{"compound": "cubic intermetallic NbMnFeSn", "space_group": "F-43m, no. 216", "method": "r2SCAN + spin-orbit coupling", "orbital magnetic moment of manganese with spins along c [μB]": 0.025, "orbital magnetic moment of iron with spins along c [μB]": 0.061, "mL(Mn) with spins along the a direction [μB]": 0.017, "mL(Fe) with spins along the a direction [μB]": 0.053}
{"compound": "orthorhombic intermetallic MnAl2", "space_group": "Cmcm, no. 63", "method": "r2SCAN + spin-orbit coupling", "mL(Mn) with spins along the a direction [μB]": 0.021, "orbital magnetic moment of manganese with spins along c [μB]": 0.019}
{"compound": "CrPd9Cu2", "space_group": "P4/mmm", "method": "r2SCAN + spin-orbit coupling", "orbital magnetic moment of chromium with spins along c [μB]": 0.011, "mL(Cr) with spins along the a direction [μB]": 0.024}
{"compound": "C14 Mo2Co3Si", "method": "r2SCAN + spin-orbit coupling", "orbital moment μL of Co for b-axis magnetisation [μB]": 0.053, "Co orbital moment for magnetization along [210] [μB]": 0.047}
{"compound": "trigonal K3GdSb2O6", "space_group": "P-3m1, no. 164", "method": "r2SCAN + spin-orbit coupling", "orbital magnetic moment of gadolinium with spins along c [μB]": 0.016, "mL(Gd) with spins along the a direction [μB]": 0.016}
{"compound": "Mn2Au", "space_group": "I4/mmm", "method": "r2SCAN + spin-orbit coupling", "orbital magnetic moment of manganese with spins along c [μB]": 0.007, "mL(Mn) with spins along the a direction [μB]": -0.004}
{"compound": "GdInTe2", "space_group": "R-3m", "method": "r2SCAN + spin-orbit coupling", "gadolinium orbital moment m_orb for the [0.29 0.58 1] spin direction [μB]": 0.027}
{"compound": "Cr2MnCo5", "space_group": "I4/mmm", "method": "r2SCAN + spin-orbit coupling", "orbital magnetic moment of chromium with spins along c [μB]": -0.011, "orbital magnetic moment of manganese with spins along c [μB]": 0.010, "mL(Cr) with spins along the a direction [μB]": -0.002, "mL(Mn) with spins along the a direction [μB]": 0.018}